* BaCrCoP2 (I-4m2): r²SCAN intraband plasma frequency 1.99 eV, v_F,rms 2.64 ×10⁵ m/s, ρλ 35.8 ×10⁻¹⁶ Ω m², minimum unscreened plasma frequency 1.23 eV, highest plasma frequency ω_p in any direction 2.28 eV, product of resistivity and electron mean free path along the most favourable axis 28.1 ×10⁻¹⁶ Ω m²
* NaHg6Tl (P4/mmm): r²SCAN intraband plasma frequency 4.81 eV, v_F,rms 8.84 ×10⁵ m/s, ρλ 20.2 ×10⁻¹⁶ Ω m², minimum unscreened plasma frequency 4.61 eV, highest plasma frequency ω_p in any direction 5.18 eV, product of resistivity and electron mean free path along the most favourable axis 18.0 ×10⁻¹⁶ Ω m²
* HfPd8 (I4/mmm): r²SCAN intraband plasma frequency 5.06 eV, v_F,rms 4.31 ×10⁵ m/s, ρλ 10.3 ×10⁻¹⁶ Ω m², minimum unscreened plasma frequency 4.91 eV, highest plasma frequency ω_p in any direction 5.13 eV, product of resistivity and electron mean free path along the most favourable axis 9.80 ×10⁻¹⁶ Ω m²
* CuTiS2 (R3m): r²SCAN intraband plasma frequency 1.60 eV, v_F,rms 2.38 ×10⁵ m/s, ρλ 51.4 ×10⁻¹⁶ Ω m², minimum unscreened plasma frequency 1.34 eV, highest plasma frequency ω_p in any direction 1.72 eV, product of resistivity and electron mean free path along the most favourable axis 40.7 ×10⁻¹⁶ Ω m²
* D019 Fe3Sn: r²SCAN intraband plasma frequency 5.13 eV, v_F,rms 5.07 ×10⁵ m/s, ρλ 11.9 ×10⁻¹⁶ Ω m², minimum unscreened plasma frequency 4.96 eV, highest plasma frequency ω_p in any direction 5.46 eV, product of resistivity and electron mean free path along the most favourable axis 9.90 ×10⁻¹⁶ Ω m²
* SrCuIn4 (Cmcm): r²SCAN intraband plasma frequency 4.91 eV, v_F,rms 8.61 ×10⁵ m/s, ρλ 18.9 ×10⁻¹⁶ Ω m², minimum unscreened plasma frequency 4.63 eV, highest plasma frequency ω_p in any direction 5.36 eV, product of resistivity and electron mean free path along the most favourable axis 17.0 ×10⁻¹⁶ Ω m²
* Nb14RuPd (Cmmm): r²SCAN intraband plasma frequency 5.11 eV, v_F,rms 4.40 ×10⁵ m/s, ρλ 9.15 ×10⁻¹⁶ Ω m², minimum unscreened plasma frequency 4.49 eV, highest plasma frequency ω_p in any direction 5.88 eV, product of resistivity and electron mean free path along the most favourable axis 7.07 ×10⁻¹⁶ Ω m²
* NdNiIn4 (Cmcm): r²SCAN intraband plasma frequency 4.12 eV, v_F,rms 6.30 ×10⁵ m/s, ρλ 19.9 ×10⁻¹⁶ Ω m², minimum unscreened plasma frequency 3.13 eV, highest plasma frequency ω_p in any direction 4.79 eV, product of resistivity and electron mean free path along the most favourable axis 15.4 ×10⁻¹⁶ Ω m²
* SrAl3Ge (I4mm): r²SCAN intraband plasma frequency 5.02 eV, v_F,rms 6.52 ×10⁵ m/s, ρλ 14.4 ×10⁻¹⁶ Ω m², minimum unscreened plasma frequency 3.49 eV, highest plasma frequency ω_p in any direction 5.63 eV, product of resistivity and electron mean free path along the most favourable axis 12.0 ×10⁻¹⁶ Ω m²
* Ti2RhZn (P4/mmm): r²SCAN intraband plasma frequency 4.13 eV, v_F,rms 3.55 ×10⁵ m/s, ρλ 10.7 ×10⁻¹⁶ Ω m², minimum unscreened plasma frequency 3.27 eV, highest plasma frequency ω_p in any direction 4.50 eV, product of resistivity and electron mean free path along the most favourable axis 9.48 ×10⁻¹⁶ Ω m²
* Nb2CrRh (P4/mmm): r²SCAN intraband plasma frequency 4.81 eV, v_F,rms 4.27 ×10⁵ m/s, ρλ 9.58 ×10⁻¹⁶ Ω m², minimum unscreened plasma frequency 4.31 eV, highest plasma frequency ω_p in any direction 5.04 eV, product of resistivity and electron mean free path along the most favourable axis 8.72 ×10⁻¹⁶ Ω m²
* BaAlBi2 (P4/nmm): r2SCAN+rVV10 intraband plasma frequency 4.05 eV, v_F,rms 7.04 ×10⁵ m/s, ρλ 24.3 ×10⁻¹⁶ Ω m², minimum unscreened plasma frequency 1.80 eV, highest plasma frequency ω_p in any direction 4.79 eV, product of resistivity and electron mean free path along the most favourable axis 18.4 ×10⁻¹⁶ Ω m²
* TiV2Fe (Immm): r²SCAN intraband plasma frequency 5.09 eV, v_F,rms 4.88 ×10⁵ m/s, ρλ 9.54 ×10⁻¹⁶ Ω m², minimum unscreened plasma frequency 4.13 eV, highest plasma frequency ω_p in any direction 5.55 eV, product of resistivity and electron mean free path along the most favourable axis 8.00 ×10⁻¹⁶ Ω m²
* Cr3Ta8O24 (Pmm2): r2SCAN+U intraband plasma frequency 1.42 eV, v_F,rms 4.74 ×10⁵ m/s, ρλ 115 ×10⁻¹⁶ Ω m², minimum unscreened plasma frequency 0.51 eV, highest plasma frequency ω_p in any direction 1.71 eV, product of resistivity and electron mean free path along the most favourable axis 80.0 ×10⁻¹⁶ Ω m²
* FeMo2Te4 (P1): r2SCAN+rVV10 intraband plasma frequency 0.71 eV, v_F,rms 1.95 ×10⁵ m/s, ρλ 207 ×10⁻¹⁶ Ω m², minimum unscreened plasma frequency 0.61 eV, highest plasma frequency ω_p in any direction 0.85 eV, product of resistivity and electron mean free path along the most favourable axis 158 ×10⁻¹⁶ Ω m²
* ScRh2Si3 (I4/mmm): r²SCAN intraband plasma frequency 3.19 eV, v_F,rms 4.13 ×10⁵ m/s, ρλ 21.8 ×10⁻¹⁶ Ω m², minimum unscreened plasma frequency 1.48 eV, highest plasma frequency ω_p in any direction 3.76 eV, product of resistivity and electron mean free path along the most favourable axis 16.0 ×10⁻¹⁶ Ω m²
* Ba2SnTeS5 (Cmc21): r2SCAN+rVV10 intraband plasma frequency 2.94 eV, v_F,rms 9.18 ×10⁵ m/s, ρλ 52.5 ×10⁻¹⁶ Ω m², minimum unscreened plasma frequency 0.18 eV, highest plasma frequency ω_p in any direction 5.07 eV, product of resistivity and electron mean free path along the most favourable axis 17.7 ×10⁻¹⁶ Ω m²
* Ca2Ge2Si (C2/m): r²SCAN intraband plasma frequency 2.08 eV, v_F,rms 4.20 ×10⁵ m/s, ρλ 52.7 ×10⁻¹⁶ Ω m², minimum unscreened plasma frequency 1.64 eV, highest plasma frequency ω_p in any direction 2.68 eV, product of resistivity and electron mean free path along the most favourable axis 35.6 ×10⁻¹⁶ Ω m²
* CaAu3Ga3 (P21/m): r²SCAN intraband plasma frequency 4.20 eV, v_F,rms 6.03 ×10⁵ m/s, ρλ 18.4 ×10⁻¹⁶ Ω m², minimum unscreened plasma frequency 3.21 eV, highest plasma frequency ω_p in any direction 5.28 eV, product of resistivity and electron mean free path along the most favourable axis 12.4 ×10⁻¹⁶ Ω m²
* Ni5PtZn6 (Cmmm): r²SCAN intraband plasma frequency 6.18 eV, v_F,rms 8.17 ×10⁵ m/s, ρλ 10.8 ×10⁻¹⁶ Ω m², minimum unscreened plasma frequency 5.28 eV, highest plasma frequency ω_p in any direction 7.63 eV, product of resistivity and electron mean free path along the most favourable axis 7.08 ×10⁻¹⁶ Ω m²
* FeCoIr6 (P4/mmm): r²SCAN intraband plasma frequency 4.74 eV, v_F,rms 3.88 ×10⁵ m/s, ρλ 9.46 ×10⁻¹⁶ Ω m², minimum unscreened plasma frequency 4.03 eV, highest plasma frequency ω_p in any direction 5.06 eV, product of resistivity and electron mean free path along the most favourable axis 8.50 ×10⁻¹⁶ Ω m²
* CoAl5 (Pmma): r²SCAN intraband plasma frequency 5.31 eV, v_F,rms 7.84 ×10⁵ m/s, ρλ 14.4 ×10⁻¹⁶ Ω m², minimum unscreened plasma frequency 4.31 eV, highest plasma frequency ω_p in any direction 6.13 eV, product of resistivity and electron mean free path along the most favourable axis 11.2 ×10⁻¹⁶ Ω m²
* BaYPt2Ga2 (P-3m1): r²SCAN intraband plasma frequency 4.41 eV, v_F,rms 5.62 ×10⁵ m/s, ρλ 15.9 ×10⁻¹⁶ Ω m², minimum unscreened plasma frequency 2.19 eV, highest plasma frequency ω_p in any direction 5.18 eV, product of resistivity and electron mean free path along the most favourable axis 12.2 ×10⁻¹⁶ Ω m²
* Rh2AgZn9 (P4/mmm): r²SCAN intraband plasma frequency 5.90 eV, v_F,rms 8.19 ×10⁵ m/s, ρλ 12.1 ×10⁻¹⁶ Ω m², minimum unscreened plasma frequency 4.42 eV, highest plasma frequency ω_p in any direction 6.52 eV, product of resistivity and electron mean free path along the most favourable axis 10.0 ×10⁻¹⁶ Ω m²